First-principles data

MgZnO2 in space group Pmc2₁ doped to 1.3×10²¹ cm⁻³ with Mo on the Zn sublattice (6.25% of sites), ordered alloy, periodic array of neutral dopants, at the undoped r2SCAN lattice, site symmetry 1, no spin-orbit coupling / TASK on r²SCAN geometries (remark: not checked against measurements; another form is close in energy, and other methods may prefer it) / calculated mean energy of the third-lowest majority-spin Mo d level in the gap (above the valence band edge): 2.87 eV / calculated bottom of the third-lowest majority-spin Mo d level in the gap (above the valence band edge): 2.80 eV / calculated top of the third-lowest majority-spin Mo d level in the gap (above the valence band edge): 2.89 eV / filling of the third-lowest majority-spin Mo d level in the gap: 100 % / share on Mo of the third-lowest majority-spin Mo d level in the gap: 60 %